We ran DFT (PBEsol) on the (10-10) face of Fe2P-type Pt2Ge (thickness t = 11.8 Å) and found that its average distance from each atom to its closest neighbor is 2.476 Å, its slab thickness d between the centres of the outermost atoms is 10.06 Å and its shortest nearest-neighbor distance is 2.367 Å.
When the (0001) face of β-tritin tetranitride (thickness t = 3.5 Å) is calculated with DFT (PBE), the average distance from each atom to its closest neighbor is 2.037 Å, the slab thickness d between the centres of the outermost atoms is 3.038 Å and the shortest nearest-neighbor distance is 2.023 Å.
When the (001) face of FeSi-type ruthenium monosilicide (space group P213) (thickness t = 4.7 Å) is calculated with DFT (PBE), the average distance from each atom to its closest neighbor is 2.393 Å, the slab thickness d between the centres of the outermost atoms is 3.024 Å and the shortest nearest-neighbor distance is 2.390 Å.
We ran DFT (PBEsol) on the (11-20) face of HfSiC2 (space group R3m) (thickness t = 4.9 Å) and found that its average distance from each atom to its closest neighbor is 1.922 Å, its slab thickness d between the centres of the outermost atoms is 3.543 Å and its shortest nearest-neighbor distance is 1.809 Å.
We ran PBE+D3(BJ) on a sheet of VSnS4 (vanadium tin sulfide) (space group P2/m) (2 ML) (remark: doubtful: the cells may differ in a second way, such as a distortion that only some of them made, so their differences needn't come from the stated change) and found that its average distance from each atom to its closest neighbor is 2.391 Å, its out-of-plane distance between the outermost atoms is 8.427 Å and its average interlayer spacing is 5.510 Å.
When the (010) face of ordered Mg0.25Cd0.25Zn0.5O (space group Amm2) (thickness t = 3.9 Å) is calculated with DFT (PBEsol), the average distance from each atom to its closest neighbor is 1.941 Å, the slab thickness d between the centres of the outermost atoms is 2.807 Å and the shortest nearest-neighbor distance is 1.915 Å.
We ran DFT (PBE) on the (001) face of Ti4NbN5 (titanium niobium nitride) (space group Immm) (thickness t = 22.8 Å) and found that its average distance from each atom to its closest neighbor is 2.091 Å, its slab thickness d between the centres of the outermost atoms is 21.19 Å and its shortest nearest-neighbor distance is 1.964 Å.
When the (010) face of TaWO4 (tantalum tungsten oxide) (space group Cmmm) (thickness t = 3.5 Å) is calculated with DFT (PBE), the average distance from each atom to its closest neighbor is 1.984 Å, the slab thickness d between the centres of the outermost atoms is 2.659 Å and the shortest nearest-neighbor distance is 1.928 Å.
We ran rVV10 on a sheet of MoSeTe (space group P63mc) (2 layers) and found that its average distance from each atom to its closest neighbor is 2.642 Å, its out-of-plane distance between the outermost atoms is 10.36 Å and its average interlayer spacing is 6.844 Å.
When the (11-20) surface of ZrRuN2 (space group R-3m) (6.6 Å film) is calculated with DFT (PBEsol), the average distance from each atom to its closest neighbor is 2.099 Å, the slab thickness d between the centres of the outermost atoms is 4.902 Å and the shortest nearest-neighbor distance is 2.073 Å.
We ran DFT (r2SCAN) on the (010) face of Fe-Co-Ni compound Fe6Co5Ni (space group Cmmm) (thickness t = 17.8 Å) and found that its average distance from each atom to its closest neighbor is 2.426 Å, its slab thickness d between the centres of the outermost atoms is 16.16 Å and its shortest nearest-neighbor distance is 2.343 Å.
We ran DFT (PBEsol) on the (100) face of LaNi2Ge2 (lanthanum nickel germanide) (space group I4/mmm) (thickness t = 4.2 Å) and found that its average distance from each atom to its closest neighbor is 2.407 Å, its slab thickness d between the centres of the outermost atoms is 2.582 Å and its shortest nearest-neighbor distance is 2.344 Å.
We ran DFT (PBEsol) on the (10-10) face of Cu-Al compound CuAl3 (space group P-3m1) (thickness t = 9.6 Å) and found that its average distance from each atom to its closest neighbor is 2.552 Å, its slab thickness d between the centres of the outermost atoms is 7.336 Å and its shortest nearest-neighbor distance is 2.477 Å.
When the (100) surface of Mg2SnO4 (space group Pbam) (10.4 Å film) is calculated with DFT (PBE), the average distance from each atom to its closest neighbor is 2.016 Å, the slab thickness d between the centres of the outermost atoms is 9.895 Å and the shortest nearest-neighbor distance is 1.949 Å.
When the (11-20) face of Pb3Si5 (lead silicide) (space group R3m) (thickness t = 4.3 Å) is calculated with DFT (PBE), the average distance from each atom to its closest neighbor is 2.507 Å, the slab thickness d between the centres of the outermost atoms is 3.475 Å and the shortest nearest-neighbor distance is 2.276 Å.
We ran DFT (r2SCAN) on the (11-20) surface of CdZnS2 (space group R3m) (9.9 Å film) and found that its average distance from each atom to its closest neighbor is 2.351 Å, its slab thickness d between the centres of the outermost atoms is 8.548 Å and its shortest nearest-neighbor distance is 2.257 Å.
When the (11-20) surface of BaSrF4 (space group R-3m) (6.4 Å film) is calculated with DFT (PBE), the average distance from each atom to its closest neighbor is 2.514 Å, the slab thickness d between the centres of the outermost atoms is 4.309 Å and the shortest nearest-neighbor distance is 2.428 Å.
We ran DFT (PBE) on the (11-20) face of Ti-Cr-Fe-Ni compound Ti4CrFe2Ni (space group R3m) (thickness t = 8.5 Å) (remark: doubtful) and found that its average distance from each atom to its closest neighbor is 2.476 Å, its slab thickness d between the centres of the outermost atoms is 6.378 Å and its shortest nearest-neighbor distance is 2.361 Å.
We ran DFT (PBE) on the (001) face of GeSi2N4 (space group P21/m) (thickness t = 13.6 Å) and found that its average distance from each atom to its closest neighbor is 1.743 Å, its slab thickness d between the centres of the outermost atoms is 11.57 Å and its shortest nearest-neighbor distance is 1.681 Å.
When the (11-20) face of Ga2AlP3 (gallium aluminum phosphide) (space group P3m1) (thickness t = 5.7 Å) is calculated with DFT (LDA), the average distance from each atom to its closest neighbor is 2.320 Å, the slab thickness d between the centres of the outermost atoms is 4.230 Å and the shortest nearest-neighbor distance is 2.299 Å.
When the (110) face of Ti-Ag compound Ti2Ag (space group I4/mmm) (thickness t = 16.1 Å) is calculated with DFT (LDA), the average distance from each atom to its closest neighbor is 2.742 Å, the slab thickness d between the centres of the outermost atoms is 13.95 Å and the shortest nearest-neighbor distance is 2.673 Å.
When a (110) film of FeRh (iron rhodium) (thickness of about 11 Å, with substitution of the outermost Fe by Mg) is calculated with DFT (PBE), the average distance from each atom to its closest neighbor is 2.542 Å, the out-of-plane distance between the outermost atoms is 9.082 Å and the distance from a substituent to the closest unsubstituted atom of the slab is 2.643 Å.
We ran DFT (PBEsol) on the (11-20) surface of PbGe3 (space group P3m1) (10.5 Å film) and found that its average distance from each atom to its closest neighbor is 2.574 Å, its slab thickness d between the centres of the outermost atoms is 9.525 Å and its shortest nearest-neighbor distance is 2.419 Å.
When a (100) film of NiGe (nickel monogermanide) (thickness of about 8 Å, with substitution of the outermost Ge by Si) is calculated with DFT (PBEsol), the average distance from each atom to its closest neighbor is 2.308 Å, the out-of-plane distance between the outermost atoms is 6.842 Å and the distance from a substituent to the closest unsubstituted atom of the slab is 2.283 Å.